DFT results

Within r²SCAN, MgNiO2 (space group Pmmm) (remark: doubtful) is found to have a directionally averaged hole effective mass (harmonic mean) of 1.526 m0.